hawleyite (CdS), point defect Ga_{Cd} | HSE06 + a hydrogenic model with r2SCAN's band mass (remark: this method missed its lab check) | ε(+/0) − Ev: 2.08 eV | donor ionization energy (+/0): 0.03 eV [measured: CdS (P63mc): defect level below the conduction band 33 meV, or 0.033 eV (for Ga, donor, Cd site)]
InGaZnO₄ (amorphous, quench rate = 270 K/ps), Zn atom (bonded to 5 O; 3.48 Å from the defect) at interstitial H (charge +1; as a hydroxyl; nearest metals Zn at 2.5 Å, In at 2.8 Å, In at 2.8 Å, Ga at 3.0 Å and In at 3.1 Å) | LAK on r2SCAN geometries (remark: such values missed their lab check; a learned potential made the glass) | electric quadrupole interaction constant C_Q(⁶⁷Zn): 33.3 MHz
hexagonal MoTe₂, point defect Znᵢ | r2SCAN+rVV10 | zinc Bader net charge at a total defect charge of +2: 0.63 e | zinc Bader net charge at a total defect charge of +1: 0.50 e | zinc Bader net charge at a total defect charge of 0: 0.37 e
interstitial O in amorphous In-Ga-Zn oxide (In:Ga:Zn = 3:2:1), at a site where it rests at charge 0 as a peroxide ion, with O bonded to Zn at 2.10 Å, In at 2.13 Å, In at 2.37 Å, and O bonded to Ga at 2.08 Å, In at 2.27 Å, In at 2.58 Å | HSE06 (relaxed in HSE06) (remark: a learned potential made the glass; not checked against measurements, and a related check on crystals missed; the RPA puts such levels lower in energy; one site in one model) | Ec − ε(0/2-): 0.76 eV
amorphous HfO₂ bearing 6.7 fluorine atoms per square nanometer, reaction MoF6 → MoF5* + F* (with one of the surface's O pulled off it and onto the Mo in the product's settled form), at a gas pressure of 10 Pa, in a 1.19 nm² simulation cell | transition-state theory on HSE06-D3(BJ)//r2SCAN+rVV10 (remark: r2SCAN+rVV10 missed its lab check on sticking probabilities; includes a rearrangement of the surface; one patch of a glass that a learned potential made; the slab has a lower form) | Arrhenius activation energy of the reaction from the adsorbed state at 250 °C: 0.07 eV | log10[k(250 °C)/s⁻¹] for the adsorbed precursor state reacting: 12.5 | log10 of the one-way (forward) rate per site in s⁻¹ at 250 °C, with no reverse reaction: 4.2
*SiH₂Br → *SiHBr + *H on t-WSi₂(112) (tetragonal phase, Si-terminated) | rev-vdW-DF2 (remark: this method missed its lab check; the surface itself rearranges) | activation barrier relative to the adsorbed reactant: 0.49 eV
reaction cyclo[CH(SiCl)CHCHCHCH]* → cyclo[CH(Si)CHCHCHCH]* + Cl* on Si-terminated CoSi₂(111) | r2SCAN+rVV10//rev-vdW-DF2 (remark: not checked against measurements) | reaction energy at infinite separation of the adsorbed species: -0.15 eV
non-crystalline In–Ga–Zn oxide with [In]:[Ga]:[Zn] = 4:2:3, O atom (neighbours Ga at 1.92 Å (which has 3 O), Ga at 2.02 Å (5 O), In at 2.19 Å (6 O), In at 2.22 Å (6 O); 2.96 Å from the defect) at an O vacancy (charge +1; the missing O was bonded to 1 In, 1 Ga and 1 Zn; nearest metals Ga at 1.7 Å, Zn at 1.9 Å, In at 2.1 Å, In at 3.2 Å and Ga at 3.3 Å) | DFT-r2SCAN (remark: not checked against measurements; a learned potential made the glass; this form is never the stable one in HSE06) | A_iso(¹⁷O): -32.9 MHz | smallest-magnitude ¹⁷O A-tensor principal component: -26.1 MHz | ¹⁷O hyperfine tensor eigenvalue of second-largest magnitude: -26.2 MHz | largest-magnitude principal value of the ¹⁷O hyperfine tensor: -46.6 MHz
fluorinated (111)-oriented bixbyite Y₂O₃ surface with 3.1 μ-F per nm², surface Y atom (bonded to 5 O; 1.1 Å below the surface's top heavy atom; one of 3 alike) | PBEsol ΔSCF on r2SCAN+rVV10 geometries (remark: its lab check passed, but had no case like this; less sure for a transition metal in a compound) | binding energy offset of the yttrium 3d5/2 photoemission peak from the substrate's own peak: 0.06 eV
hydrolytic Si–N scission mediated by aqueous HF in a Si(NH₂)₃-NHSiH₃ cluster representing silicon nitride, 1 M etchant, 3 more waters treated explicitly, associative channel | ωB97M-V/C-PCM//B3LYP-D4 (remark: this method missed its lab check; in ωB97M-V/SMD it lies below a neighboring minimum, so is no barrier from that side) | TS2 free energy vs. free reactants (2 H transfers, 25 °C): 22.9 kJ/mol
thermal ALD of IrAl on Al/Ir-terminated IrAl(110) from Ir(C2H4)2Cp, then Al(N(CH3)2)3, then H2, doses: 10 Pa for 2 s then 100 Pa for 10 s then 100 Pa for 10 s, with 5 s purges | a mean-field microkinetic model on RPBE//rev-vdW-DF2 (worse than guessing on published processes) (remark: this model missed its lab check; the model has no sink for the precursor's carbon, so any that stays limits growth; no growth of IrAl; that may be false, as this functional puts deposition too far uphill) | net growth per cycle of aluminum at a deposition temperature of 100 °C: 0.00 atoms/nm² | net growth per cycle of iridium at a deposition temperature of 100 °C: 0.00 atoms/nm²
non-crystalline In–Ga–Zn oxide with [In]:[Ga]:[Zn] = 2:1:1, O atom (bonded to 3 In and 1 Zn; 3.89 Å from the defect) at interstitial H (charge -1; as a hydroxyl; nearest metals Ga at 2.4 Å, Zn at 2.5 Å, In at 2.6 Å, Zn at 2.7 Å and Ga at 3.1 Å) | DFT-r2SCAN (remark: such values missed their lab check; a learned potential made the glass; metals trap two of the electrons, and in HSE06 such forms are almost never as stable as charge +1; includes a lasting rearrangement of the glass) | ¹⁷O C_Q: 1.58 MHz | quadrupole asymmetry parameter η: 0.47
gaseous Ag(N2), name: (dinitrogen)silver | ωB97X-D3(BJ) | Hirshfeld atomic charge of Ag: 0.00 e | Hirshfeld charge on the dinitrogen ligand: 0.00 e | Hirshfeld spin population on the Ag atom: 0.97 | Hirshfeld spin population on the dinitrogen ligand: 0.03
the reaction Al(CH3CH(CH3)O)* → Al* + CH3CH(CH3)O* on Al-terminated Al3Ti(110) | harmonic transition-state theory on RPBE//rev-vdW-DF2 | log10 of the rate constant of the forward reaction in s⁻¹ at 200 °C: 4.1 | log10 of the rate constant of the forward reaction in s⁻¹ at 300 °C: 5.5 | log10 of the rate constant of the forward reaction in s⁻¹ at 400 °C: 6.4 | log₁₀(k_−1/s⁻¹), reverse step, per site with θ = 1 for each reacting adsorbate, T = 300 °C: 6.9
orthorhombic ZrAl (space group Cmcm), 0.2 at.% Al-rich | PBEsol + transition-state theory with r2SCAN vibrations (remark: the same calculation in r2SCAN missed its lab check on diffusion in compounds; a lower path may exist) | Ea of the net-transport (non-tracer) diffusivity of Al along a at 300 °C: 2.32 eV | base-10 logarithm of the net-transport diffusion coefficient of aluminum along [100], as distinct from its tracer value, in cm²/s at 100 °C: -33.7 | base-10 logarithm of the net-transport diffusion coefficient of aluminum along [100], as distinct from its tracer value, in cm²/s at 300 °C: -22.8 | base-10 logarithm of the net-transport diffusion coefficient of aluminum along [100], as distinct from its tracer value, in cm²/s at 400 °C: -19.7
dissociative ionization of gaseous Bi(SH)₃ by electron impact to give Bi(SH)₂ + SH⁺ + 2 e⁻ | CCSD(T)//ωB97X-D3(BJ) (remark: not checked against measurements) | 0 K thermochemical limit for the reaction: 12.62 eV